Calculated properties

r²SCAN+rVV10 run on single Co adatom on the Cu(100) surface whose outermost layer is one-quarter Al (remark: this method missed its lab check on metal adatoms; the added element's arrangement is assumed) finished: adsorption energy from the free atom (negative if bound) = -3.492 eV
r²SCAN+rVV10 run on a single Ru adatom on one layer of pseudomorphic Pd on Ru(0001) (remark: this method missed its lab check on metal adatoms; the added element's arrangement is assumed) finished: adsorption energy from the free atom (negative if bound) = -3.563 eV
GGA-PBEsol run on a single Ru adatom on one layer of pseudomorphic Ru on Mo(110) (remark: the same calculation in r2SCAN+rVV10 missed its lab check on metal adatoms; probably depends on the cell's size; the added element's arrangement is assumed) finished: adsorption energy from the free atom (negative if bound) = -6.514 eV